Simulation summary

Crystal, Symmetry, Case, lab value, Functional, Remark, E_f [eV/atom]
BaS, P63/mmc, starting model isostructural with NiAs, BaS (Fm-3m): formation enthalpy -460 kJ/mol (298 K), DFT (PBEsol), -, -2.03
InAlNSb, P3m1, -, -, DFT (PBEsol), -, -0.01
V2WNb2C5, R-3m, -, -, MACE-MPA-0 (machine-learned potential), -, -0.34
NaAg3S2, Fd-3m, -, -, DFT (PBE), doubtful: it includes the strain energy of another functional's geometry, -0.39
CdCuF4, P4/mmm, -, -, DFT-LDA, not the ground state, -1.82
W2S3Se, P-3m1, P-3m1 order with 20% unlike pairs, -, BLYP, doubtful: it includes the strain energy of another functional's geometry, -0.74
NaLi2CuS2, P-6m2, -, -, DFT (PBE), -, -0.74
AsBNP, P3m1, -, -, revPBE+D3(BJ), -, 0.31
CdF2, -, sheet, -, DFT-LDA, -, -2.10
PdBrCl, Cc, -, -, rev-vdW-DF2, -, -0.54
BiMn5Ni2O12, Cm, -, -, PBE+U, -, -1.75
Ga6NP2As3, P3m1, -, -, MACE-MPA-0 (machine-learned potential), -, -0.26